First-principles data

When Co4NiCu2 in #12 is calculated with EAM (force field), the bulk modulus B0 is 161 GPa. We ran PBEsol+DMFT on Ga at the Ni position (Ga_Ni) in nickel cobalt sulphide in #141 (1/4 substitution) and found that its maximum dynamically screened moment of a d shell in the paramagnetic state is 0.195 μ_B and its instantaneous d-shell moment (maximum over sites) is 1.337 μ_B. We ran MS-PBEl on the (100) face of MgAg8In2 in #12 (slab thickness = 13.9 Å) and found that its electron work function is 4.03 eV. We ran HSE06 on ReW2Ni12 in #87 and found that its formation energy is 0.07 eV per atom. When the (11-20) face of Hf4GaAsN2 in #187 (slab thickness = 8.2 Å) is calculated with r2SCAN, the average nearest-neighbor distance ⟨dNN⟩ is 2.309 angstrom, the film thickness measured between the outermost atomic centers is 7.529 angstrom and the minimum nearest-neighbour distance is 2.124 angstrom. When Hg3Zn3S4Se2 in Pmm2 is calculated with optB88-vdW, the theoretical widest DOS gap near the Fermi level EF is 0.224 eV and the theoretical energy of the lowest unoccupied state relative to the highest occupied state is 0.224 eV. We ran LDA on the (11-20) face of HfNiP in #194 (slab thickness = 7.4 Å) (remark: doubtful: it includes the strain energy of another functional's geometry) and found that its E_surf is 2.50 J/m2. When Zn at the Ti position (Zn_Ti) (site 2 of 2) in titanium trialuminide in #139 (25% Zn substitution) is calculated with v2-sregTM, the DOS within ~0.4 eV of EF is 0.463 states/eV per atom.